When α-cristobalite germanium(IV) oxide (P41212) (ε_[100] = -1%, uniaxial) is calculated with GGA-PBEsol, the strain energy is 0.233 meV/atom and the applied uniaxial stress (σ > 0 for tension) is -0.403 GPa.